Crystal, Space group, System, Method, Result
MgIrRhAl, F-43m, "(110) surface, 4.3 Å film", vdW-DF2, N(E) within ~0.2 eV of EF 1.077 states/eV per atom
Ir₂CoPt, R3m, "(112̄0) face, 8.1 Å thick layer", vdW-DF2, N(E) within ~0.2 eV of EF 1.360 states/eV per atom; spin polarisation near the Fermi level -13.14 %; maximum site-projected spin moment 1.921 Bohr magnetons